Simulation summary

KHgAsO4 in I-4; r²SCAN; electron band mass: 0.56 m_e
C26H24N2O4 in P-1, triclinic; r2SCAN+rVV10; electron band mass: 3.80 m_e
yttrium ruthenium fluoride (YRuF6) in C2/m, monoclinic; r²SCAN; electron band mass: 9.80 m_e
Sr4PCl5 in Immm, orthorhombic; r2SCAN+rVV10; electron band mass: 0.52 m_e
Ag2Bi2NpS6 in C2/m; r2SCAN+rVV10; electron band mass: 6.80 m_e
calcium aluminum antimonide (Ca3AlSb3) in Pnma, orthorhombic; r2SCAN+rVV10; electron band mass: 0.32 m_e
C14H12MnN2O6 in P21/c, monoclinic; r2SCAN+rVV10; electron band mass: 10.00 m_e
C4H6CuN8 in P21/c, monoclinic; r2SCAN+rVV10; electron band mass: 22.00 m_e